{"formula": "Pca2₁ Hf0.75Zr0.25O2 with 12.5% Gd on cation sites, compensated by vacancies on 3.12% of O sites", "case": "zero stress, single Hf21Zr7Gd4O62 SQS cell, homogeneous polarization switching with polar and spacer layers interchanged", "xc": "r²SCAN", "remark": "the same calculation in r2SCAN+rVV10 missed its lab check; real films switch at far lower fields", "intrinsic Ec from the steepest slope of the path (forward) [MV/cm]": 9.2, "intrinsic coercive field from the maximum slope of the switching path, backward [MV/cm]": 1.6}
{"formula": "Pca21-phase HfO2 doped with 3.12% Al and 3.12% Y (cation-site basis) and containing 1.56% compensating O vacancies (O-site basis)", "case": "fully relaxed, one Hf30AlYO63 SQS, uniform switching through the tetragonal P4_2/nmc structure", "xc": "r²SCAN", "remark": "the same calculation in r2SCAN+rVV10 missed its lab check; the tetragonal structure is distorted; real films switch at far lower fields", "intrinsic Ec from the steepest slope of the path (forward) [MV/cm]": 18.3, "intrinsic coercive field from the maximum slope of the switching path, backward [MV/cm]": 13.3}
{"formula": "Ti-alloyed polar Pca2₁ HfO2 with Ti on 12.5% of cation sites", "case": "(111) thin film, in-plane biaxial strain -2%, one Hf28Ti4O64 quasirandom supercell, homogeneous ferroelectric switching with the path passing through the tetragonal polymorph", "xc": "GGA-PBEsol", "remark": "the same calculation in r2SCAN+rVV10 missed its lab check; the tetragonal structure is distorted; real films switch at far lower fields", "intrinsic Ec from the steepest slope of the path (forward) [MV/cm]": 11.0, "intrinsic coercive field from the maximum slope of the switching path, backward [MV/cm]": 12.6}
{"formula": "Ti-alloyed polar Pca2₁ Hf0.5Zr0.5O2 with Ti on 12.5% of cation sites", "case": "(001) film, -2% biaxial strain, Hf14Zr14Ti4O64 SQS cell, homogeneous polarization switching via Pbcm with O crossing the cation planes", "xc": "r²SCAN", "remark": "the same calculation in r2SCAN+rVV10 missed its lab check; real films switch at far lower fields", "intrinsic Ec from the steepest slope of the path (forward) [MV/cm]": 13.2, "intrinsic coercive field from the maximum slope of the switching path, backward [MV/cm]": 13.3}